Computed values

When HCHO(ads) → HCO(ads) + H(ads) on acetylacetonate-covered Rh(111) (1.9 ligands/nm²) (1.57 nm² cell, acac: acetylacetonate) is calculated with optB88-vdW//rev-vdW-DF2 (remark: not checked against measurements), the ΔE of reaction with adsorbates at infinite separation is -0.29 eV.
We ran r2SCAN with semicore states on an O atom (bonded to 1 In, 2 Ga and 1 Zn at 1.87 to 2.25 Å) in amorphous In-Ga-Zn oxide (In:Ga:Zn = 1:2:1) (defect-free, quenched sample 6) (remark: such values missed their lab check; a learned potential made the glass) and found that its C_Q (e²qQ/h) of ¹⁷O is 1.64 MHz.
When gaseous GeMe3(acac) (name: (acetylacetonato)trimethylgermane) is calculated with G0W0@ωB97X-D3(BJ)//ωB97X-D3(BJ), the binding energy of occupied level 19, counted from the highest, with levels of like energy grouped is 19.3 eV.
We ran HSE06 on r2SCAN geometries on an O atom (bonded to 3 Ga; 2.88 Å from the defect) at an O vacancy holding two H (charge +2; as one H on metal and a hydroxyl; the missing O was bonded to 3 Ga; nearest metals Ga at 1.8 Å, Ga at 1.8 Å, Ga at 2.3 Å, Ga at 2.9 Å and Ga at 3.3 Å) in amorphous Ga₂O₃ (remark: such values missed their lab check; a learned potential made the glass) and found that its C_Q (e²qQ/h) of ¹⁷O is 6.41 MHz.
We ran rev-vdW-DF2 on the band of the rock of CH3 bonded to C (mixed with the twist of CH2 bonded to C and Zn; the 5th highest in wavenumber of 5 such; one mode per cell) at the reacting site after the step ZnEt2 → ZnEt* + Et* on Mo(110) (clean) (in-plane cell area of 1.1 nm²) (remark: such values missed their lab check in r2SCAN+rVV10; the product may have lower forms) and found that its harmonic normal-mode frequency is 876 1/cm.
We ran r²SCAN on Co1 Si2 (210) (#225) (fluorite-type structure, 15.4 Å slab relaxed in a 1×1 cell, cut between atomic planes 0.59 Å apart, Co-terminated on one side and Si on the other, on the Co-terminated side, Co atom 1.89 Å below the outermost atom) (remark: r2SCAN probably overstates the clean faces' magnetism) and found that its vertical shift from the bulk lattice site (positive towards the vacuum) is 0.00 Å, its in-plane displacement from the bulk position is 0.05 Å, its Bader effective charge Q is -1.00 e and its closest Co-Si contact is 2.299 Å.
When the reaction CCHCHCHC* → CCHCHCC* + H* on Si-terminated Mo5Si3(110) is calculated with RPBE//rev-vdW-DF2 (remark: not checked against measurements), the ΔE of reaction with adsorbates at infinite separation is 0.55 eV.
When the reaction As(CH3)3(g) → As(CH3)2* + CH3* (dissociative adsorption; As(CH3)2 goes to the Sb atom and CH3 to the Ga atom) at two bonded surface atoms (bare Ga and bare Sb) on bare GaSb(110) (A = 1.58 nm² per surface cell) is calculated with r2SCAN+rVV10 (remark: not checked against measurements; one fragment hasn't reached its own site; other bonds change too), the energy of the product relative to the separated reactants is 1.21 eV.
We ran r2SCAN on r2SCAN+rVV10 geometries on a free-standing Hf₀.₅Zr₀.₅O₂ slab (parent phase: polar orthorhombic Pca21, orientation: (010), cation layers: 6) (polar axis c, Hf and Zr in alternate planes, 2×1 cell, bare, doped with 1 La for Hf and 1 interstitial H per 53 Å² cell, dopants in the second cation layer) (remark: not checked against measurements) and found that its energy to dissolve hexagonal La₂O₃ along with H₂O in the host and precipitate monoclinic HfO₂ is -0.901 eV per La and its change in E_vac(dopant side) − E_vac(far side) due to doping is -0.03 eV.
We ran r2SCAN on HSE06 geometries on the F_O–N_O center in o-HfO₂ (#29) (charge -1, spin 1/2, on the O site with 3 Hf at a mean 2.10 Å and the O site with 4 Hf at a mean 2.18 Å, about C1 symmetry, nucleus: F with 3 Hf at 2.15 to 2.31 Å, part of the defect, 2.15 Å from the atom with the most spin) (remark: this charge is never the stable one; the electron may be partly the host's own; in a test radical the isotropic part was over 25% off the all-electron value) and found that its isotropic ¹⁹F hyperfine coupling constant is 2.24 MHz and its ¹⁹F dipolar hyperfine coupling T (A∥ = A_iso + 2T) is 4.48 MHz.
We ran r2SCAN+rVV10//rev-vdW-DF2 on RhF2 adsorbed on Al/Rh-terminated RhAl(110) precovered with 3.0 Cl per nm² (1.01 nm² cell) (remark: the same calculation in rev-vdW-DF2 missed its lab check on clean surfaces) and found that its formation energy referenced to solid Rh and gas-phase HF and H₂ is -0.45 eV and its ΔΔE_ads vs. clean surface (positive = weaker binding) is -0.07 eV.
We ran PBEsol ΔSCF on r2SCAN+rVV10 geometries on an In atom (in C2H6In; bonded to 2 C, and to 4 W of the surface) of the adsorbed product of the step InMe3 → InMe2* + Me* on W(110) (clean surface) (0.88 nm⁻² coverage) (remark: its lab check passed, but had no case like this; its calibration, in a metal, may not carry over; the product may have lower forms) and found that its BE(In 3d5/2) relative to the Fermi edge with single-line experimental calibration is 443.50 eV.
We ran RPBE on r2SCAN+rVV10 geometries on a Pca2_1 Hf₀.₅Zr₀.₅O₂(111) ferroelectric capacitor with Pt(111) electrodes under short-circuit boundary conditions (6 cation planes thick, ordered alloy, fcc Pt strained to fit the film, abrupt single-domain model, polarization counted from cubic fluorite, with Si in place of all the outermost cations at its top interface, polarized toward the top interface) (remark: not checked against measurements; an electrode reconstructed; rough, as the potential in the film isn't linear) and found that its out-of-plane electric field Ez inside the film (negative if antiparallel to P) is -2.5 MV/cm.
When aqueous-phase scission of the scandium–nitrogen bond in ScF₂(H₂O)-NHSc(OH)₂(H₂O) (a molecular model for ScN) by the OH⁻ ion (3 extra explicit H2O, [etchant] = 1 M, hydrolysis pathway) is calculated with ωB97M-V/C-PCM//B3LYP-D4 (remark: this method missed its lab check; the metal has fewer neighbors than in many solids, so may react far more easily than its film; the metal may hold too few waters; ωB97M-V's barriers on metals are below measured ones; forms with a further bridge, which can be much lower, were left out), the activation free energy at 25 °C (largest rise from the reactants or any earlier minimum) is 49.1 kJ/mol and the log10 k (Eyring, per bond, k in s⁻¹, 25 °C, 1 M etchant) is 4.2.
We ran r²SCAN on interstitial O near the interface of Si2N2O on Si(001) (0.6 Å into the Si from interface 2, bonded to 2 Si at charge 0, bonded to 2 Si at charge -2) (remark: one site in one model; one charge is only metastable; the defect moves or rebonds away from this site; the same calculation in HSE06 missed its lab check) and found that its energy of the 0/-1 charge transition level above the valence-band maximum of silicon is 3.77 eV.
When Cᵢ in m-ZrO₂ (N↑ − N↓ equivalent to 1 μB at q = -1 and 0 μB at q = -2, higher-lying local minimum at q = -2) is calculated with HSE (remark: one charge is never the lowest (negative U); such values missed their lab check), the lattice relaxation energy in charge state -1, starting from the relaxed structure of charge state -2 is 1.18 eV, the Huang–Rhys factor on the q = -1 potential energy surface, starting from the q = -2 structure is 26, the energy of the effective phonon mode at charge -1, 1D configuration coordinate for the -1/-2 transition is 40 meV, the lattice relaxation energy in charge state -2, starting from the relaxed structure of charge state -1 is 1.16 eV, the Huang–Rhys factor on the q = -2 potential energy surface, starting from the q = -1 structure is 24 and the energy of the effective phonon mode at charge -2, 1D configuration coordinate for the -1/-2 transition is 42 meV.